DFT results

| formula | symmetry | case | theory | remark | result | experiment |
|---|---|---|---|---|---|---|
| NbAs₂ | C2/m, no. 12 | (010) face, 6.8 Å thin film | GGA-PBEsol | - | work function 4.39 eV | - |
| diamond cubic Si | Fd-3m | - | MACE-MPA-0 (machine-learned potential) | - | shear modulus (Hill average) 49.13 GPa; Young's modulus (Hill average) 123.9 GPa; elastic constant C11 127.3 GPa; elastic constant C12 65.88 GPa; elastic constant C44 67.29 GPa; Poisson's ratio (Hill average) 0.261 | shear modulus 64.1 GPa, Young's modulus 162 GPa, C11 165.78 GPa (single crystal, 298 K), C12 65.2 GPa (single crystal, 300 K), C44 79.57 GPa (diamond, 293 K), Poisson's ratio 0.23 (substrate, approximate) |
| LiNbO3-type LiTaO₃ | - | (11-20) face, 10.3 Å thin film | GGA-PBEsol | - | electron affinity 3.33 eV | - |
| Pd₄Te₃SeS₄ | P1, no. 1 | - | DFT-LDA | doubtful: it includes the strain energy of another functional's geometry | formation energy -0.29 eV/atom | - |
| ZrTi₃O₈ | C222, no. 21 | neutral Ti interstitial, relative to the pure elements, supercell of 36 atoms | GGA-PBE | - | formation energy -0.37 eV | - |
| SnSSe | P2₁/m, no. 11 | 2D sheet, 1 ML | DFT-LDA | doubtful: it includes the strain energy of another functional's geometry | formation energy -0.39 eV/atom | - |
| marcasite-type OsP₂ | - | (010) face, 11.8 Å thin film | HSE | - | calculated smallest direct gap 1.320 eV | - |
| Sc16Al15Au | Fm-3m | - | r2SCAN+SOC | - | density of states within about 0.4 eV of the Fermi level 0.512 states/eV per atom | - |
| Ba₂SrTi₃O₉ | P4mm, no. 99 | neutral Li interstitial, relative to the pure elements, supercell of 30 atoms | MACE-MPA-0 (machine-learned potential) | - | formation energy 0.66 eV | - |
| TaMoN | P4/nmm, no. 129 | (100) face, 4.6 Å thin film | GGA-PBE | - | density of states within about 0.2 eV of the Fermi level 0.724 states/eV per atom | - |
| AlB3N4 | P-43m | - | GGA-PBE | - | density 3.386 g/cm³; mean distance to the nearest neighbour 1.646 Å; lattice constant a 3.840 Å; mean distance from B to its 4 nearest neighbours 1.626 Å; mean distance from Al to its 4 nearest neighbours 1.785 Å | - |
| SrAgAs | P6₃/mmc, no. 194 | Pb replacing Ag, 1 of 8 replaced | GGA-PBE | doubtful | net spin moment of the cell 0.083 μB; largest spin moment on one atom 0.025 μB | - |
| TiGeSi | P2₁/c, no. 14 | (010) face, 4.9 Å thin film | GGA-PBE | - | calculated band gap 0.00 eV | - |
| Sn₃SSe₂ | P-3m1, no. 164 | neutral S vacancy defect, relative to the pure elements, supercell of 24 atoms | DFT-LDA | doubtful | formation energy 2.32 eV | - |
| tetragonal HfO₂ | - | (100) face, 10.8 Å thin film | GGA-PBE | - | electron affinity 2.00 eV | HfO2 (phase not stated): electron affinity 2.7 eV |
| TaWS₂Se₂ | P3m1, no. 156 | - | DFT-LDA | doubtful: the average over energy may be far from the value at the Fermi level itself, and can even change the other way | density of states within about 0.4 eV of the Fermi level 0.355 states/eV per atom | - |